Simulation summary

Zr-Ir-Ga compound Zr6IrGa2 (space group P-62m) / r²SCAN / density: 7.91 g cm⁻³ / energy above the convex hull of competing phases: 31 meV atom⁻¹ / cohesive energy Ec: 5.79 eV per atom / DOS(EF): 1.13 per eV per atom